Calculated properties

GaCrS₂Br₂ (#25); LDA (remark: doubtful: the gap is so narrow that the bands may be inverted); direction-averaged hole mass mh (harmonic mean) 3.946 m0
ilmenite LN; GGA-PBEsol; direction-averaged hole mass mh (harmonic mean) 1.798 m0
L10 AuAg (P4/mmm), (101) surface, 7.2 Å film; GGA-PBE; surface energy 0.73 J m⁻²
In, (0001) film, about 8 Å thick; GGA-PBE; density of states within about 0.2 eV of the Fermi energy 0.507 states/eV per atom
CuPt-ordered GaInP₂, neutral Ga-on-In antisite, 28-atom simulation cell; WC; computed largest gap near EF 0.574 eV; computed energy of the lowest unoccupied state relative to the highest occupied state 0.574 eV; vs experiment: undoped GaInP2 (R3m): band gap 1.8 eV (spontaneously ordered sample, approximate value)
MoWGeSi₃(110) surface (#99), film 6.8 angstroms in thickness; GGA-PBEsol; ⟨dNN⟩ 2.531 Å; slab thickness between the outermost nuclei 4.875 Å; shortest interatomic distance 2.482 Å
Ni₃Fe₆Ru₂Ir (#65); SevenNet-l3i5 (machine-learned potential); maximum zone-centre vibrational frequency of the computational cell 295.6 cm⁻¹
Ru2GaAl (P4/mmm), neutral Ru-on-Al antisite, 32-atom cell, from the pure elements; PET-OMAD-S (machine-learned potential); E_form 1.77 eV
ZnAl6SiN8 (Pm), neutral N vacancy (site 5 of 6), 32-atom cell; r²SCAN0; computed energy of the lowest unoccupied state relative to the highest occupied state 2.396 eV; total spin magnetic moment of the cell 1 μ_B; maximum local spin moment 0.086 μ_B
zinc-blende GaSb (F-43m); GGA-PBEsol; atomic volume 28.5 Å³ per atom
Al₄TeSeS₂ (#156), S-site Cl (site 1 of 2), substitution level 1/8; PBE+D4 (remark: doubtful); total spin magnetic moment of the cell 0.124 μ_B; maximum local spin moment 0.028 μ_B
NbWAlC (P-6m2), neutral Al vacancy (next to 6 Al and 6 Nb), 32-atom cell; r²SCAN; density of states within about 0.4 eV of the Fermi energy 0.442 states/eV per atom
lithium hydroxide, two-dimensional crystal; GGA-PBE; electron affinity (EA) 1.18 eV
Nb₂TiHfO₈ (#21); GGA-PBE; formation energy -2.90 eV per atom
CdMg₅(010) surface (#12), film 4.8 angstroms in thickness; GGA-PBE; ⟨dNN⟩ 3.049 Å; slab thickness between the outermost nuclei 3.060 Å; shortest interatomic distance 3.035 Å
carbon (#227); RPBE+D3; computed band gap 4.12 eV; vs experiment: band gap 5.3 eV (diamond, 300 K)
YNaSeS (#8); GGA-PBEsol; longitudinal wave speed cL in a polycrystal 4.583 km/s; shear sound speed (polycrystalline) 2.704 km/s; Debye characteristic temperature from elastic data 311.4 K
Cu₃Se₂(100) surface (#113), film 9.6 angstroms in thickness; GGA-PBE; density of states within about 0.2 eV of the Fermi energy 0.728 states/eV per atom
W2CuAl5 (P4/mmm), neutral H interstitial, 32-atom cell; rev-vdW-DF2; density of states within about 0.4 eV of the Fermi energy 0.194 states/eV per atom
In₄Sr₃BaO₁₀ (#1); SevenNet-0 (machine-learned potential); shear sound speed (polycrystalline) 2.685 km/s; Debye characteristic temperature from elastic data 351.0 K
AlBN₂ (#115); HSE; computed band gap 4.38 eV
ScAl3O6 (R3), N substituting for O (site 2 of 2), 16.7% N; revTPSS; total spin magnetic moment of the cell 1 μ_B; maximum local spin moment 0.521 μ_B
PbMg(001) surface (#51), film 5.3 angstroms in thickness; GGA-PBEsol; surface energy 0.48 J m⁻²
TiSnTe4 (P3m1), Al substituting for Sn, 1 in 4; rev-vdW-DF2; density of states within about 0.4 eV of the Fermi energy 0.551 states/eV per atom